Simulation summary

compound; case; functional; remark; mean nearest-neighbor distance of P [Å]; displacement of P from the lattice site [Å]; mean nearest-neighbor distance of the replaced atom in the undoped host [Å]
InAs:P (F-43m, N_P = 2.8×10²⁰ cm⁻³, 1.56% of As sites); neutral impurity centers of point symmetry -43m, periodically repeated, lattice vectors from the r2SCAN+rVV10 pristine crystal; r²SCAN; not checked against measurements; 2.571; 0.00; 2.634